[vdW-DF-C09] Ti2Mo2CN (100) (space group I-4m2, #119), thickness t = 6.3 Å: density of states within about 0.2 eV of the Fermi level = 0.803 states/eV per atom
[HSEsol] LaSi2NbO8 (100) (space group I-4m2, #119), thickness t = 10.3 Å: electron affinity = 4.20 eV
[SevenNet-0 (machine-learned potential)] BePdF6 (space group R-3, #148): bulk modulus = 51 GPa
[DFT-PBE] AgCuAl (100) (space group I4mm, #107), thickness t = 11.0 Å: mean distance to the nearest neighbour = 2.595 Å, distance between the film's outermost nuclei = 9.555 Å, shortest distance between two atoms = 2.465 Å
[SevenNet-0 (machine-learned potential)] wurtzite CdTe (space group P63mc), (10-10) surface, 15.9 Å film: surface energy = 0.16 J/m²
[DFT-PBE] V2ZnAl (110) (space group P4/mmm, #123), thickness t = 9.1 Å: density of states within about 0.2 eV of the Fermi level = 0.800 states/eV per atom
[PBE0@PBE] ordered Hf0.75Zr0.25O2 (space group Amm2, #38), V_{O}^0 defect (site 5 of 6), 24-site supercell: calculated widest gap near the Fermi level = 3.599 eV, calculated gap between filled and empty levels = 3.006 eV
[RPBE] CsTiCl3 (space group Pm-3m, #221) (remark: not the ground state): density of states within about 0.4 eV of the Fermi level = 0.537 states/eV per atom, spin polarisation near the Fermi level = 99.47 %, largest spin moment on one atom = 1.638 μB
[SevenNet-l3i5 (machine-learned potential)] Ge2SiC (space group P3m1, #156) (remark: doubtful: it relaxed to a cell whose proportions differ from the given one's by over 8%): volume = 16.4 Å³ per atom
[MACE-MPA-0 (machine-learned potential)] PdNb2S6 (space group C2/m) (remark: doubtful: it includes the strain energy of another functional's geometry): formation energy = -0.78 eV per atom
[DFT-PBE] NbIn3N4 (space group Pm-3m, #221): density of states within about 0.4 eV of the Fermi level = 0.386 states/eV per atom
[DFT-PBEsol] YCuAs2 (space group P4/nmm, #129): density of states within about 0.2 eV of the Fermi level = 0.248 states/eV per atom
[PET-OMat-S (machine-learned potential)] CsRb3IrCuC4 (space group P3m1): volume = 27.2 Å³ per atom
[DFT-PBEsol] ordered Hf0.8Zr0.2N (space group I4/mmm, #139): density of states within about 0.4 eV of the Fermi level = 0.300 states/eV per atom
[DFT (r2SCAN)] B2 CoAl (110), thickness t = 12.0 Å (remark: doubtful: it includes the strain energy of another functional's geometry): surface energy = 2.40 J/m²
[DFT-PBE] Cu3Ni5 (space group I4/mmm, #139), Mn_{Cu} defect (next to 4 Cu and 8 Ni), 8.33% Mn substitution: lattice constant a = 5.033 Å, lattice constant c = 7.119 Å, mean distance from the doped site to its 12 nearest neighbours = 2.520 Å, change in volume per atom = 0.319 %